Computed values

amorphous InGaZnO4 with 6.9 OH per nm², surface Ga atom (bonded to 3 O, and to N of the adsorbate; 1.1 Å below the adsorbate-free surface's top heavy atom) beside the adsorbed product of the step O-H* + O-Hf(NMe2)3* → (O)2Hf(NMe2)2* + HNMe2 (earlier: Hf(NMe2)4 binds at O-H and loses NMe2 as HNMe2), coverage 0.86 per nm²
functional: r2SCAN+rVV10
remark: one small patch, and a learned potential made the glass; the surface is metastable, as it has a lower form; the product may have lower forms
minimum Ga–O bond length: 1.85 Å
maximum bond distance r_max(Ga–O): 1.91 Å
length of the Ga-N bond to the adsorbed species: 1.91 Å

bare (010)-oriented β-Ga2O3 surface, surface Ga atom (bonded to 5 O; 1.7 Å below the adsorbate-free surface's top heavy atom) beside reacted AlMe2Cl (split into CH3AlCl (on Ga and O) and CH3 (on Ga)), at a coverage of 0.73/nm²
functional: r2SCAN+rVV10
remark: the surface is metastable, as it has a lower form; other products may be lower
minimum Ga–O bond length: 1.84 Å
maximum bond distance r_max(Ga–O): 2.11 Å